First-principles data

| Compound | Symmetry | Case | Functional | Remark | Magnetic moment [μB per atom] |
|---|---|---|---|---|---|
| TaFeO4 | I-4m2 | under biaxial strain of -2.4% in the (001) plane | HSE06 | - | 0.0 |
| BaCoIn3 | Pm-3m | on the lattice of BaRuIn3 | PBEsol | doubtful | 0.0 |